Au1 K5 P2 (10-10) surface (P63/mmc), top layer half a plane of K, then K3AuP2 by r2SCAN+rVV10 → vertical relaxation of surface potassium (negative towards the centre of the slab) -0.01 Å
N3 Ti2 Zr2 (31-1) surface (C2/m), top layer Ti, then Zr2N3 by r²SCAN → vertical relaxation of surface titanium (negative towards the centre of the slab) -0.13 Å
Pd1 Sc1 Si1 (001) surface (Pnma), top layer Pd, then Si by r²SCAN → vertical relaxation of surface palladium (negative towards the centre of the slab) -0.18 Å
rhombohedral silver bismuth selenide (10-14) surface (R-3m), top layer AgBiSe2, then AgBiSe2 by r²SCAN → vertical relaxation of surface selenium (negative towards the centre of the slab) -0.04 Å, vertical relaxation of surface bismuth (negative towards the centre of the slab) -0.05 Å, vertical relaxation of surface silver (negative towards the centre of the slab) -0.11 Å
ZrO2 (P42/nmc), (100) surface, ending in ZrO2 over ZrO2 by r²SCAN → vertical relaxation of surface zirconium (negative towards the centre of the slab) -0.19 Å, vertical relaxation of surface oxygen (negative towards the centre of the slab) 0.14 Å
B4 Mn1 Nd1 (110) surface (Pbam), top layer NdB, then B by r²SCAN → vertical relaxation of surface boron (negative towards the centre of the slab) -0.18 Å, vertical relaxation of surface neodymium (negative towards the centre of the slab) 0.03 Å
MgSb2O6 (P42/mnm), (101) surface, ending in half a plane of O over half a plane of Mg, half a plane of O and O by r²SCAN → vertical relaxation of surface oxygen (negative towards the centre of the slab) 0.07 Å
YPdGa2 (Cmcm), (110) surface, ending in 2 Ga over Pd by r²SCAN → vertical relaxation of surface gallium (negative towards the centre of the slab) -0.17 Å